Simulation summary

crystal  system  method  remark  Ru-C distance at the transition state (a bond that the reaction breaks, shortest of 5) [Å]  Ru-C distance at the transition state (a bond that the reaction breaks, longest of 5) [Å]  lower bound on the transition state's imaginary frequency [cm-1]  zero-point correction to the transition-state energy (relative to the separated reactants) [eV]
bare NiSi(010), in the setting Pnma, whose b is the shortest axis  reaction Ru(EtCp)2 → Ru(EtCp)* + EtCp* (Ru(EtCp)2 = bis(ethylcyclopentadienyl)ruthenium), 1.13 nm² cell  r2SCAN+rVV10  crowded by its periodic images; the slab has a lower form  3.06  5.11  78  -0.07